Compound; Symmetry; Theory; Result
Ni2 Si1 Ta3; Fd-3m; r²SCAN; "theoretical density 13.32 g cm⁻³; decomposition energy (negative if stable) 84 meV/atom; E_coh 6.73 eV atom⁻¹; total DOS at the Fermi energy 0.66 per eV per atom"
Ca1 Hf3 N4; Pm-3m; r²SCAN; "theoretical density 10.93 g cm⁻³; decomposition energy (negative if stable) 95 meV/atom; E_coh 6.82 eV atom⁻¹; total DOS at the Fermi energy 0.18 per eV per atom"
O19 Ta7 Y1; P-6c2; r²SCAN; "theoretical density 8.29 g cm⁻³; decomposition energy (negative if stable) -4 meV/atom; E_coh 7.41 eV atom⁻¹"
Au1 P1 S4; P-1; rev-vdW-DF2; "theoretical density 3.88 g cm⁻³; decomposition energy (negative if stable) -20 meV/atom"
LaHg2Bi; P4/mmm; r²SCAN; "theoretical density 10.94 g cm⁻³; decomposition energy (negative if stable) 51 meV/atom; E_coh 2.39 eV atom⁻¹; total DOS at the Fermi energy 0.37 per eV per atom"
Au2 V3; I4/mmm; r²SCAN; "theoretical density 11.95 g cm⁻³; decomposition energy (negative if stable) 16 meV/atom; E_coh 4.27 eV atom⁻¹; total DOS at the Fermi energy 0.68 per eV per atom"
Co1 O2; C2/m; r²SCAN+U; "theoretical density 4.81 g cm⁻³; decomposition energy (negative if stable) 159 meV/atom"
Ag4 Mg1 Sc3; Im-3m; r²SCAN; "theoretical density 6.28 g cm⁻³; decomposition energy (negative if stable) 37 meV/atom; E_coh 3.38 eV atom⁻¹; total DOS at the Fermi energy 0.74 per eV per atom"